Simulation summary

At the r2SCAN+rVV10 level, a freestanding Hf0.5Zr0.5O2 membrane with (010) faces and 6 cation layers, derived from the antipolar orthorhombic Pbca polymorph (indexed on a 10.0 × 5.2 × 5.1 Å cell, Hf and Zr in alternate planes, with 2 H2O taken up on each face per 51 Å² cell) (remark: not checked against measurements; sensitive to the arrangement of H) shows a magnitude of the difference between its faces' vacuum levels of 0.26 eV and a change in ionisation energy from the bare film (from the bulk band edge, mean of both faces) of -1.44 eV. According to r2SCAN on r2SCAN+rVV10 geometries, a free-standing ZrO2 slab (parent phase: tetragonal P42/nmc, orientation: (101), cation layers: 5) (indexed on a 3.6 × 3.6 × 5.2 Å cell, with 1 NH3 taken up on each face per 45 Å² cell) (remark: not checked against measurements; sensitive to the arrangement of H) has a magnitude of the difference between its faces' vacuum levels of 0.01 eV. At the HSE06 on r2SCAN+rVV10 geometries level, a free-standing fluorite-type CeO2 (Fm-3m) nanosheet with (100) faces and 6 cation layers (with 1 H2O taken up on each face per 29 Å² cell) (remark: not checked against measurements; sensitive to the arrangement of H) shows a magnitude of the difference between its faces' vacuum levels of 0.00 eV and a change in ionisation energy from the bare film (from the bulk band edge, mean of both faces) of -0.89 eV. At the r2SCAN on r2SCAN+rVV10 geometries level, a freestanding HfO2 membrane with (100) faces and 6 cation layers, derived from the antipolar orthorhombic Pbca polymorph (indexed on a 10.0 × 5.2 × 5.0 Å cell, with 2 H2O taken up on each face per 26 Å² cell) (remark: not checked against measurements; sensitive to the arrangement of H) shows a magnitude of the difference between its faces' vacuum levels of 0.00 eV. According to r2SCAN on r2SCAN+rVV10 geometries, a free-standing (100) film of 8 cation layers cut from anatase (I41/amd) TiO2 (2×1 cell, with 4 H2O taken up on each face per 72 Å² cell) (remark: not checked against measurements; sensitive to the arrangement of H) has a magnitude of the difference between its faces' vacuum levels of 0.01 eV. According to r2SCAN+rVV10, a free-standing (01-12) film of 8 cation layers cut from α (corundum, R-3c) Al2O3 (indexed on a 4.8 × 4.8 × 13.0 Å cell, with 2 HF taken up on each face per 24 Å² cell) (remark: not checked against measurements; sensitive to the arrangement of H) has a magnitude of the difference between its faces' vacuum levels of 0.00 eV and a change in ionisation energy from the bare film (from the bulk band edge, mean of both faces) of 2.56 eV.